First-principles data

gallium zinc oxide (amorphous, 1 Ga per 1 Zn), O atom (bonded to 1 Ga and 3 Zn; 3.03 Å from the defect) at interstitial H (charge -1; as a hydroxyl; nearest metals Ga at 2.5 Å, Zn at 2.6 Å, Zn at 2.7 Å, Ga at 2.7 Å and Ga at 3.6 Å) by DFT (r2SCAN) (remark: not checked against measurements; a learned potential made the glass; metals trap two of the electrons; includes a lasting rearrangement of the glass; without the cell's charged background, about 0.2 eV higher per unit of positive charge; with the core hole its sign may differ) -> initial-state O 1s binding-energy shift (relative to its element's mean in the defect-free film) 0.89 eV, initial-state O 1s binding-energy shift (relative to the same atom without the defect) 0.70 eV
a-InGaZnO (In:Ga:Zn = 4:1:1), O atom (bonded to 2 In, 1 Ga and 1 Zn; 2.40 Å from the defect) at interstitial H (charge +1; as a hydroxyl; nearest metals In at 2.7 Å, Zn at 2.7 Å, Zn at 2.8 Å, In at 2.8 Å and In at 2.9 Å) by DFT (r2SCAN) (remark: not checked against measurements; a learned potential made the glass; without the cell's charged background, about 0.2 eV higher per unit of positive charge; with the core hole its sign may differ) -> initial-state O 1s binding-energy shift (relative to its element's mean in the defect-free film) 0.57 eV, initial-state O 1s binding-energy shift (relative to the same atom without the defect) 0.14 eV
amorphous In-Zn oxide (In:Zn = 1:2), O atom (bonded to 4 Zn; 4.00 Å from the defect) at interstitial H (charge -1; as a hydroxyl; nearest metals In at 2.4 Å, Zn at 2.5 Å, Zn at 2.5 Å, In at 2.6 Å and Zn at 3.4 Å) by DFT (r2SCAN) (remark: not checked against measurements; a learned potential made the glass; it may ionize in a larger cell; metals trap two of the electrons, and in HSE06 such forms are almost never as stable as charge +1; without the cell's charged background, about 0.2 eV higher per unit of positive charge; with the core hole its sign may differ) -> initial-state O 1s binding-energy shift (relative to its element's mean in the defect-free film) 0.56 eV, initial-state O 1s binding-energy shift (relative to the same atom without the defect) -0.03 eV
amorphous In-Ga oxide (In:Ga = 1:5), O atom (bonded to 1 In and 2 Ga; 2.98 Å from the defect) at an O vacancy holding one H (charge +1; as H on metal; the missing O was bonded to 4 Ga; nearest metals Ga at 1.9 Å, Ga at 2.1 Å, Ga at 2.5 Å, Ga at 2.7 Å and Ga at 3.0 Å) by DFT (r2SCAN) (remark: not checked against measurements; a learned potential made the glass; the structure isn't a minimum in HSE06; includes a lasting rearrangement of the glass; without the cell's charged background, about 0.2 eV higher per unit of positive charge; with the core hole its sign may differ) -> initial-state O 1s binding-energy shift (relative to its element's mean in the defect-free film) 0.17 eV, initial-state O 1s binding-energy shift (relative to the same atom without the defect) -0.10 eV
amorphous In-Ga-Zn oxide (In:Ga:Zn = 3:2:1), O atom (bonded to 2 In and 2 Ga; to 1 In and 2 Ga without the defect; 3.25 Å from the defect) at an O vacancy with one H 6.8 Å away (charge +1; as H on metal; the missing O was bonded to 2 In, 1 Ga and 1 Zn; the metals nearest to the vacant site are Zn at 1.9 Å, In at 1.9 Å, Ga at 2.3 Å, In at 2.5 Å and In at 3.4 Å) by DFT (r2SCAN) (remark: not checked against measurements; a learned potential made the glass; includes a lasting rearrangement of the glass; without the cell's charged background, about 0.2 eV higher per unit of positive charge; with the core hole its sign may differ) -> initial-state O 1s binding-energy shift (relative to its element's mean in the defect-free film) -0.05 eV, initial-state O 1s binding-energy shift (relative to the same atom without the defect) -0.05 eV
indium gallium oxide (amorphous, 1 In per 2 Ga), O atom (bonded to 3 Ga; 3.02 Å from the defect) at an O vacancy with two H 3.5 and 4.1 Å away (charge 0; as two H on metals; the missing O was bonded to 1 In and 2 Ga; the metals nearest to the vacant site are Ga at 2.0 Å, In at 2.0 Å, Ga at 2.3 Å, In at 3.0 Å and In at 3.5 Å) by DFT (r2SCAN) (remark: not checked against measurements; a learned potential made the glass; with the core hole its sign may differ) -> initial-state O 1s binding-energy shift (relative to its element's mean in the defect-free film) 0.20 eV, initial-state O 1s binding-energy shift (relative to the same atom without the defect) -0.04 eV
InGaZnO4 in the amorphous phase, O atom (bonded to 1 In, 1 Ga and 1 Zn; 3.82 Å from the defect) at an O vacancy holding one H (charge -1; as H on metal; the missing O was bonded to 3 In and 1 Zn; nearest metals In at 2.1 Å, In at 2.1 Å, In at 2.4 Å, Zn at 2.4 Å and Zn at 3.0 Å) by DFT (r2SCAN) (remark: not checked against measurements; a learned potential made the glass; it may ionize in a larger cell; metals trap two of the electrons, and in HSE06 such forms are almost never as stable as charge +1; without the cell's charged background, about 0.2 eV higher per unit of positive charge; with the core hole its sign may differ) -> initial-state O 1s binding-energy shift (relative to its element's mean in the defect-free film) -0.63 eV, initial-state O 1s binding-energy shift (relative to the same atom without the defect) -0.24 eV
indium gallium oxide (amorphous, 2 In per 1 Ga), O atom (bonded to 4 In; 3.47 Å from the defect) at interstitial H (charge -1; as a hydroxyl; nearest metals In at 2.6 Å, In at 2.8 Å, In at 2.8 Å, In at 2.8 Å and Ga at 2.8 Å) by DFT (r2SCAN) (remark: not checked against measurements; a learned potential made the glass; metals trap two of the electrons, and in HSE06 such forms are almost never as stable as charge +1; includes a lasting rearrangement of the glass; without the cell's charged background, about 0.2 eV higher per unit of positive charge; with the core hole its sign may differ) -> initial-state O 1s binding-energy shift (relative to its element's mean in the defect-free film) -0.21 eV, initial-state O 1s binding-energy shift (relative to the same atom without the defect) -0.67 eV